Calculated properties

Within DFT (r2SCAN), tetragonal AlAgCs2F6 [No. 123] is found to have a D_calc of 4.96 g/cm^3 and a cohesive energy E_c of 4.32 eV atom⁻¹.
tetragonal CrPdLiF6 [No. 102] was studied in r2SCAN+U, where its maximum on-site magnetic moment equals 2.39 μ_B, its μ_0M_s equals 0.11 T and its energy by which FM order is favored over the best competing order equals -30 meV per magnetic atom.
Within DFT (r2SCAN), NaCuMn2F8 [P2] is found to have a net magnetization of 0.67 μB/atom.
Within r2SCAN+U+rVV10, trigonal HfFeCl6 [No. 163] (remark: the magnetic order is undecided) is found to have a net magnetization of 0.00 μB/atom.
Within DFT (r2SCAN), TaGeAs [P4/nmm] is found to have a D_calc of 10.74 g/cm^3, an energy relative to the most stable decomposition products of 33 meV/atom, a cohesive energy E_c of 5.29 eV atom⁻¹ and a density of states at the Fermi level of 0.26 per eV per atom.
Within DFT (r2SCAN), monoclinic sodium orthotantalate [No. 15] is found to have a D_calc of 5.47 g/cm^3, an energy relative to the most stable decomposition products of -97 meV/atom and a cohesive energy E_c of 5.34 eV atom⁻¹.
rhombohedral RhLaH6 [No. 166] was studied in hybrid DFT (HSE06), where its computed lowest direct bandgap equals 2.72 eV.
Within r2SCAN+U, orthorhombic Zr2FeSrCs2F14 [No. 38] is found to have a D_calc of 4.18 g/cm^3 and an energy relative to the most stable decomposition products of 40 meV/atom.
Within hybrid DFT (HSE06), Ca3CrN3 [R-3] is found to have a computed energy gap of 0.00 eV.
Within r2SCAN+U, hexagonal MnFrF3 [No. 194] is found to have a maximum on-site magnetic moment of 4.24 μ_B, a μ_0M_s of 0.00 T and an energy by which FM order is favored over the best competing order of -23 meV per magnetic atom.
Cs2NiPdCl6 [P-3m1] was studied in r2SCAN+U, where its maximum on-site magnetic moment equals 1.67 μ_B, its μ_0M_s equals 0.00 T and its energy by which FM order is favored over the best competing order equals -90.9 meV per magnetic atom.
Within DFT (r2SCAN), hexagonal yttrium platinum antimonide [No. 186] is found to have an E_f of -1.25 eV atom⁻¹.
Tl2Cu3Pd2PtO8 [C2/c] was studied in a study of an altermagnet's splitting in HSE06 (with r2SCAN+rVV10's k-mesh correction) (remark: from a coarse k-mesh), where its average altermagnetic spin splitting (HSE06) equals 0.065 eV.
orthorhombic NiPaGe [No. 62] was studied in DFT (r2SCAN), where its net magnetization equals 0.29 μB/atom.
Within DFT (r2SCAN), orthorhombic TiRbF4 [No. 74] is found to have a D_calc of 3.25 g/cm^3, an energy relative to the most stable decomposition products of 48 meV/atom and a cohesive energy E_c of 4.96 eV atom⁻¹.
tetragonal CsIF8 [No. 107] was studied in DFT (r2SCAN), where its net magnetization equals 0.00 μB/atom.
triclinic Ni2MgO5 [No. 2] was studied in r2SCAN+U, where its mean atomic volume equals 9.8 Å3/atom.
Within DFT (r2SCAN), orthorhombic AgLuCaTe3 [No. 44] is found to have a D_calc of 6.52 g/cm^3 and a cohesive energy E_c of 3.93 eV atom⁻¹.
Sr2NiTeO6 [P21/c] was studied in DFT (r2SCAN), where its D_calc equals 6.14 g/cm^3, its energy relative to the most stable decomposition products equals -35 meV/atom and its cohesive energy E_c equals 4.89 eV atom⁻¹. When Sr2NiTeO6 (monoclinic distorted perovskite, C2/m) is measured, the density is 6.15 g/cm³ (X-ray density, X-ray diffraction).
monoclinic nickel tungstate was studied in hybrid DFT (HSE06), where its E_g (HSE06) equals 3.82 eV. Experimentally, it has a band gap of 2.97 eV (wolframite).
Cu2S [Cmcm] was studied in r2SCAN+rVV10, where its net magnetization equals 0.00 μB/atom.
LaH3 [P63cm] was studied in DFT (r2SCAN), where its mean atomic volume equals 12.2 Å3/atom.
Within DFT (r2SCAN), tetragonal Cu2KRbSe4 [No. 83] is found to have a mean atomic volume of 27.0 Å3/atom.
Within DFT (r2SCAN), MnP2O7 [P21] is found to have a mean atomic volume of 11.9 Å3/atom.